Calculations on La2Au3Al in Fmmm, #69 with r2SCAN meta-GGA yield an avg. Bader vol. (La) of 22.0 Å3, an avg. Bader vol. (Au) of 29.1 Å3 and an avg. Bader vol. (Al) of 13.4 Å3.
With r2SCAN+rVV10, we obtain for PSeAt in P21/c, #14 an avg. Bader vol. (P) of 21.3 Å3, an avg. Bader vol. (Se) of 28.3 Å3 and an avg. Bader vol. (At) of 43.6 Å3.
Calculations on La2RuPdC in P4/mmm, #123 with r2SCAN meta-GGA yield an avg. Bader vol. (La) of 21.9 Å3, an avg. Bader vol. (Ru) of 23.1 Å3, an avg. Bader vol. (Pd) of 29.3 Å3 and an avg. Bader vol. (C) of 12.3 Å3.
Calculations on Sc6AuZn5 in Cmmm, #65 with r2SCAN meta-GGA yield an avg. Bader vol. (Sc) of 12.0 Å3, an avg. Bader vol. (Au) of 30.7 Å3 and an avg. Bader vol. (Zn) of 24.0 Å3.
With r2SCAN+rVV10, we obtain for C18H24N4O8S2 in P-1, #2 an avg. Bader vol. (C) of 10.4 Å3, an avg. Bader vol. (H) of 4.7 Å3, an avg. Bader vol. (O) of 18.0 Å3, an avg. Bader vol. (N) of 13.7 Å3 and an avg. Bader vol. (S) of 5.0 Å3.
Calculations on CdGaCl4 in P-1, #2 with r2SCAN+rVV10 yield an avg. Bader vol. (Cd) of 24.3 Å3, an avg. Bader vol. (Ga) of 10.7 Å3 and an avg. Bader vol. (Cl) of 31.3 Å3.
Calculations on HgWO4 (mercury(II) tungstate) in C2/c, #15 with r2SCAN meta-GGA yield an avg. Bader vol. (Hg) of 19.1 Å3, an avg. Bader vol. (W) of 9.4 Å3 and an avg. Bader vol. (O) of 13.4 Å3.
With r2SCAN+rVV10, we obtain for RbKPaCl6 in P-31c, #163 an avg. Bader vol. (Rb) of 28.8 Å3, an avg. Bader vol. (K) of 21.8 Å3, an avg. Bader vol. (Pa) of 19.6 Å3 and an avg. Bader vol. (Cl) of 37.1 Å3.
With r2SCAN meta-GGA, we obtain for Zr5W in Cm, #8 an avg. Bader vol. (Zr) of 20.7 Å3 and an avg. Bader vol. (W) of 27.7 Å3.
Calculations on C36H44 in P-1, #2 with r2SCAN+rVV10 yield an avg. Bader vol. (C) of 9.5 Å3 and an avg. Bader vol. (H) of 6.7 Å3.
With r2SCAN+rVV10, we obtain for Ca3In2Sb4 in Pnnm, #58 an avg. Bader vol. (Ca) of 15.3 Å3, an avg. Bader vol. (In) of 25.6 Å3 and an avg. Bader vol. (Sb) of 44.6 Å3.
With r2SCAN meta-GGA, we obtain for CaCuScTe2Se in Cmcm an avg. Bader vol. (Ca) of 14.8 Å3, an avg. Bader vol. (Cu) of 14.6 Å3, an avg. Bader vol. (Sc) of 11.5 Å3, an avg. Bader vol. (Te) of 38.8 Å3 and an avg. Bader vol. (Se) of 29.6 Å3.
With r2SCAN meta-GGA, we obtain for irarsite (IrAsS) in P213 an avg. Bader vol. (Ir) of 17.1 Å3, an avg. Bader vol. (As) of 15.5 Å3 and an avg. Bader vol. (S) of 16.5 Å3.
Calculations on YScInAl in F-43m with r2SCAN meta-GGA yield an avg. Bader vol. (Y) of 17.4 Å3, an avg. Bader vol. (Sc) of 13.8 Å3, an avg. Bader vol. (In) of 31.5 Å3 and an avg. Bader vol. (Al) of 28.9 Å3.
With r2SCAN meta-GGA, we obtain for Fe3Ni4Pd in Pmma, #51 an avg. Bader vol. (Fe) of 10.7 Å3, an avg. Bader vol. (Ni) of 11.5 Å3 and an avg. Bader vol. (Pd) of 14.9 Å3.
Calculations on Mg6Cu2Ag in Immm, #71 with r2SCAN meta-GGA yield an avg. Bader vol. (Mg) of 8.4 Å3, an avg. Bader vol. (Cu) of 36.3 Å3 and an avg. Bader vol. (Ag) of 44.9 Å3.
With r2SCAN meta-GGA, we obtain for Na2SrSn4 in C2/c, #15 an avg. Bader vol. (Na) of 11.1 Å3, an avg. Bader vol. (Sr) of 21.8 Å3 and an avg. Bader vol. (Sn) of 42.0 Å3.
Calculations on Ca5Ga4 in C2/m, #12 with r2SCAN meta-GGA yield an avg. Bader vol. (Ca) of 16.9 Å3 and an avg. Bader vol. (Ga) of 40.3 Å3.
Calculations on KTlCo2Cl6 in C2/c, #15 with r2SCAN+U+rVV10 yield an avg. Bader vol. (K) of 20.0 Å3, an avg. Bader vol. (Tl) of 32.3 Å3, an avg. Bader vol. (Co) of 13.1 Å3 and an avg. Bader vol. (Cl) of 33.7 Å3.
With r2SCAN meta-GGA, we obtain for V3GeN in Cmcm, #63 an avg. Bader vol. (V) of 10.1 Å3, an avg. Bader vol. (Ge) of 18.6 Å3 and an avg. Bader vol. (N) of 9.6 Å3.
Calculations on Nb4GaSnC2 in P-6m2, #187 with r2SCAN meta-GGA yield an avg. Bader vol. (Nb) of 13.8 Å3, an avg. Bader vol. (Ga) of 19.8 Å3, an avg. Bader vol. (Sn) of 23.4 Å3 and an avg. Bader vol. (C) of 11.4 Å3.
With r2SCAN meta-GGA, we obtain for YbMn6Ge6 in Amm2, #38 an avg. Bader vol. (Yb) of 15.0 Å3, an avg. Bader vol. (Mn) of 12.3 Å3 and an avg. Bader vol. (Ge) of 18.9 Å3.
Calculations on Ba2Pd4Sn3 in Cmce, #64 with r2SCAN meta-GGA yield an avg. Bader vol. (Ba) of 24.8 Å3, an avg. Bader vol. (Pd) of 22.3 Å3 and an avg. Bader vol. (Sn) of 23.7 Å3.
Calculations on austinite (calcium zinc arsenate hydroxide) with r2SCAN meta-GGA yield an avg. Bader vol. (Ca) of 12.0 Å3, an avg. Bader vol. (Zn) of 8.7 Å3, an avg. Bader vol. (H) of 1.5 Å3, an avg. Bader vol. (As) of 7.7 Å3 and an avg. Bader vol. (O) of 14.1 Å3.